{"formula": "diamond-cubic Ge", "sg": "Fd-3m", "case": "Bi on Ge's site next to P on Ge's site, at the measured lattice, charge +1, spin 1/2, about Cs symmetry, nucleus: Ge with 3 Ge at 2.42 to 2.44 Å and 1 Bi at 2.70 Å, 4.52 Å from the atom with the most spin, mean of 2 alike", "xc": "HSE06", "remark": "this charge is never the stable one; the isotropic part lacks core polarization", "isotropic ⁷³Ge hyperfine coupling a [MHz]": -16.9, "axial ⁷³Ge hyperfine coupling b (A∥ = a + 2b) [MHz]": -4.56}